Computed values

InGaSTe, two-dimensional (2D) nanosheet by DFT (PBEsol) (remark: doubtful) → ionization energy 4.98 eV
In5Al3As6Sb2 in P1, triclinic, neutral interstitial Sb, pure-element reservoirs, 32-atom supercell by DFT (PBEsol) (remark: doubtful: the cell, or its vacuum, may be too small for this result) → formation energy E_f 3.01 eV
scandium oxide (Sc2O), (101) thin film, approx. thickness 12 Å, La instead of the outermost Sc by HSE06 hybrid DFT → vacuum work function 2.52 eV
calcium bismuth fluoride (Ca2BiF) in P4/nmm, tetragonal by DFT (PBEsol) → θ_D from elastic constants 256.5 K